Crystal & Symmetry & System & Method & Remark & Result \\
\hline
Mg4Al2Ta2SeN7 & Cm, No. 8 & dopants on nearby sites & HSE06 & doubtful: it includes the strain energy of another functional's geometry & binding energy E_b of the defect pair (negative for attraction) 0.783 eV \\
Pd2Ag7 & P-31m & (0001) surface, 20.8 Å film & HSE06 & - & theoretical VBM–CBM gap 0.00 eV \\